Computed values

Formula	System	Method	Result
2H-aluminum nitride	$\mathrm{Pt_{Al}}$ center, charge +2, spin 1/2, about Cs symmetry, nucleus: Al with 4 N at 1.85 to 1.94 Å, 2.97 Å from the atom with the most spin, mean of 2 alike	PBEsol on HSE06 geometries	aluminum-27 nuclear quadrupole coupling eQV_zz/h 7.84 MHz; site spin magnetisation (Voronoi-cell integration) 0.001 electrons
α-alumina	$\mathrm{C_{O}}$-$\mathrm{Cu_{i}}$ associate, charge 0, spin 1/2, about C1 symmetry, nucleus: Al with 5 O at 1.84 to 2.12 Å, 1 C at 1.93 Å and 1 Cu at 2.21 Å, 2.21 Å from the atom with the most spin	HSE06	aluminum-27 nuclear quadrupole coupling eQV_zz/h -16.9 MHz; η$_Q$ 0.10; site spin magnetisation (Voronoi-cell integration) 0.010 electrons; N$_s$↑ − N$_s$↓ in the atom's PAW sphere 0.002 electrons; N$_p$↑ − N$_p$↓ in the atom's PAW sphere 0.003 electrons; d-orbital spin population in the atom's PAW sphere 0.003 electrons